First-principles data

When a slab model of the orthorhombic Pca21 ZrO2 (011) surface (free-standing, 4 cation layers) (P ∥ c, OH⁻(ads) on the P+ face and H⁺(ads) on the P− face, 1 of each per 38 Å² cell) is calculated with HSE06 on r2SCAN+rVV10 geometries (remark: this method missed its lab check; sensitive to the arrangement of H; the k-mesh can miss a band edge), the IP (bulk VBM, P⁺ surface) is 7.97 eV and the ionization energy from the bulk VBM at the negative polar surface is 6.79 eV. When an unsupported (100) nanosheet comprising 6 cationic layers of m-Hf0.5Zr0.5O2 (P21/c) (27 Å² in-plane cell with alternate Hf and Zr layers, 1 O replaced by 1 × 2 Cl at each of the two surfaces) is calculated with one-shot HSE06 on r2SCAN+rVV10 orbitals and geometries (remark: this method missed its lab check; the k-mesh can miss a band edge), the ionisation potential from the bulk valence band maximum averaged over the two faces is 9.74 eV.